Simulation summary

- CsCoGeO4 (Pna21): r²SCAN+U E<sub>form</sub> -1.7 eV atom⁻¹
- CuSeO4 (P-1): r2SCAN E<sub>form</sub> -0.7 eV atom⁻¹; vs experiment: CuSeO4 (phase not stated): formation enthalpy = -480.33 kJ/mol (single crystal, 298 K, solution calorimetry)
- Al<sub>4</sub>NiCa<sub>2</sub>Si<sub>2</sub> (I4/mmm): r2SCAN E<sub>form</sub> -0.5 eV atom⁻¹
- Ta<sub>3</sub>Sn<sub>3</sub>Al<sub>4</sub>S<sub>20</sub> (P1): r2SCAN E<sub>form</sub> -0.8 eV atom⁻¹
- TaTi<sub>2</sub>N<sub>3</sub> (P6<sub>3</sub>/mmc): r2SCAN E<sub>form</sub> -1.7 eV atom⁻¹
- CrBe<sub>4</sub>N<sub>4</sub> (P6<sub>3</sub>mc): r2SCAN E<sub>form</sub> -1.0 eV atom⁻¹
- P4O6 (P21/m): r²SCAN+rVV10 E<sub>form</sub> -1.6 eV atom⁻¹; vs experiment: formation enthalpy = -1640.1 kJ/mol (derived using P4O10 formation enthalpy of -2983.1 kJ/mol)
- Cs4RbTh10Ga24 (Pmma): r²SCAN+rVV10 E<sub>form</sub> -0.6 eV atom⁻¹
- V<sub>5</sub>O<sub>9</sub> (P-1): r2SCAN E<sub>form</sub> -2.6 eV atom⁻¹; vs experiment: formation enthalpy = -3380.4 kJ/mol (298 K)
- Ba2MgZn3As4 (P42/mcm): r²SCAN+rVV10 E<sub>form</sub> -0.9 eV atom⁻¹
- HoSeCl (Pmmn): rev-vdW-DF2 E<sub>form</sub> -2.1 eV atom⁻¹
- Ti7Tl2B12 (P-6m2): r2SCAN E<sub>form</sub> -0.9 eV atom⁻¹